1. SnC₂O₄ (tin(II) oxalate) (space group #15): r2SCAN+rVV10 density 3.68 g/cm³, energy above competing phases 170 meV/atom, cohesive energy 5.59 eV/atom
2. Nb₂AlB₆ (niobium aluminum boride) (space group #191): r2SCAN density 5.68 g/cm³, energy above competing phases 43 meV/atom, cohesive energy 6.47 eV/atom, states at Fermi level 0.28 per eV per atom
3. In₃Al₈SbP₁₂ (space group #1): r2SCAN density 3.28 g/cm³, energy above competing phases 72 meV/atom, cohesive energy 3.82 eV/atom
4. NaSr9Fe5Mo5O30 (space group C2): r2SCAN+U density 5.56 g/cm³, energy above competing phases 20 meV/atom
5. MgZr₃N (magnesium zirconium nitride) (space group #221): revTPSS density 5.66 g/cm³, states at Fermi level 0.46 per eV per atom
6. MgSn₃Br₈ (magnesium tin bromide) (space group #166): r2SCAN+rVV10 density 4.45 g/cm³, energy above competing phases 65 meV/atom, cohesive energy 2.99 eV/atom
7. TaWB (tantalum tungsten boride) (space group #8): r2SCAN density 16.15 g/cm³, energy above competing phases 137 meV/atom, cohesive energy 7.84 eV/atom, states at Fermi level 0.26 per eV per atom
8. ZrOSe (space group P213): r2SCAN density 6.19 g/cm³, energy above competing phases 34 meV/atom, cohesive energy 6.31 eV/atom